With r²SCAN-D4/SMD//B3LYP-D4, we obtain for H$_{2}$O$_{2}$-mediated cleavage of the Ge–N bond in aqueous solution (O–O bond preserved, oxidised germanium nitride surface modelled as a GeF$_{3}$-NHGe(OH)$_{3}$ cluster) (plus 3 explicit H2O, etchant conc. 1 M, proceeding associatively) (remark: this method missed its lab check; no saddle was found, so a constrained structure stands in for it) a ΔG(isolated reactants → TS6) at 25 °C with the Ge-N bond breaking in TS6 of -17.5 kJ mol⁻¹.